We ran DD-r2SCANH with spin-orbit coupling on monoclinic Cs4Li3F7 (space group C2) and found that its smallest vertical gap relative to the band gap E_g, both from DD-r2SCANH is 0.00 eV. We ran DD-r2SCANH with spin-orbit coupling on triclinic PbBiO(PO4) (space group P-1) and found that its smallest vertical gap relative to the band gap E_g, both from DD-r2SCANH is 0.10 eV. We ran DD-r2SCANH with spin-orbit coupling on rhombohedral HfNI (space group R-3m) and found that its smallest vertical gap relative to the band gap E_g, both from DD-r2SCANH is 1.26 eV. We ran DD-r2SCANH with spin-orbit coupling on orthorhombic SrAl2O4 (space group Pnma) and found that its smallest vertical gap relative to the band gap E_g, both from DD-r2SCANH is 0.00 eV. We ran DD-r2SCANH with spin-orbit coupling on scheelite-type BaMoO4 (space group I41/a) and found that its smallest vertical gap relative to the band gap E_g, both from DD-r2SCANH is 0.00 eV. When LaYO2Br2 (space group P4mm) is calculated with DD-r2SCANH with spin-orbit coupling, the smallest vertical gap relative to the band gap E_g, both from DD-r2SCANH is 0.00 eV. We ran DD-r2SCANH with spin-orbit coupling on trigonal Pb2CdI6 (space group P-31m) and found that its smallest vertical gap relative to the band gap E_g, both from DD-r2SCANH is 0.00 eV. We ran DD-r2SCANH on LiSiBO4 (space group I-4) and found that its smallest vertical gap relative to the band gap E_g, both from DD-r2SCANH is 0.52 eV. We ran DD-r2SCANH with spin-orbit coupling on BiSCl (space group Pnma) and found that its smallest vertical gap relative to the band gap E_g, both from DD-r2SCANH is 0.16 eV. When trigonal CuScSe2 (space group P3m1) is calculated with DD-r2SCANH with spin-orbit coupling, the smallest vertical gap relative to the band gap E_g, both from DD-r2SCANH is 0.59 eV. When trigonal Na3CuF4 (space group P-3m1) is calculated with DD-r2SCANH with spin-orbit coupling, the smallest vertical gap relative to the band gap E_g, both from DD-r2SCANH is 1.11 eV. We ran DD-r2SCANH with spin-orbit coupling on monoclinic BiAsO4 (space group P2_1/c) and found that its smallest vertical gap relative to the band gap E_g, both from DD-r2SCANH is 0.11 eV. When CsLiMoO4 (space group F-43m) is calculated with DD-r2SCANH with spin-orbit coupling, the smallest vertical gap relative to the band gap E_g, both from DD-r2SCANH is 0.00 eV. We ran DD-r2SCANH with spin-orbit coupling on rock-salt BaSe (space group Fm-3m) and found that its smallest vertical gap relative to the band gap E_g, both from DD-r2SCANH is 0.22 eV. When trigonal Li2CaO2 (space group P-3m1) is calculated with DD-r2SCANH, the smallest vertical gap relative to the band gap E_g, both from DD-r2SCANH is 0.25 eV. We ran DD-r2SCANH with spin-orbit coupling on Sr2AlNbO6 (space group Fm-3m) and found that its smallest vertical gap relative to the band gap E_g, both from DD-r2SCANH is 0.00 eV. When tetragonal BaBr2·2H2O (space group P4/nmm) is calculated with DD-r2SCANH with spin-orbit coupling, the smallest vertical gap relative to the band gap E_g, both from DD-r2SCANH is 0.01 eV. When orthorhombic LiTiO(PO4) (space group Aem2) is calculated with DD-r2SCANH, the smallest vertical gap relative to the band gap E_g, both from DD-r2SCANH is 0.44 eV. When gamma-Na2MoO4 is calculated with DD-r2SCANH with spin-orbit coupling, the smallest vertical gap relative to the band gap E_g, both from DD-r2SCANH is 0.03 eV. We ran DD-r2SCANH with spin-orbit coupling on monoclinic CsLiF2 (space group C2/c) and found that its smallest vertical gap relative to the band gap E_g, both from DD-r2SCANH is 0.01 eV. We ran DD-r2SCANH with spin-orbit coupling on rhombohedral Rb2Al2As2O7 (space group R-3m) and found that its smallest vertical gap relative to the band gap E_g, both from DD-r2SCANH is 0.04 eV. We ran DD-r2SCANH with spin-orbit coupling on Cu3VO4 (space group I-42m) and found that its smallest vertical gap relative to the band gap E_g, both from DD-r2SCANH is 0.16 eV. We ran DD-r2SCANH with spin-orbit coupling on rhombohedral SrCaHg2O4 (space group R-3m) and found that its smallest vertical gap relative to the band gap E_g, both from DD-r2SCANH is 0.15 eV. When monoclinic ZrAs2O7 (space group P2_1) is calculated with DD-r2SCANH with spin-orbit coupling, the smallest vertical gap relative to the band gap E_g, both from DD-r2SCANH is 0.10 eV.